AuLiF4 in Cmc2_1 by r²SCAN+rVV10 → formation energy -1.88 eV per atom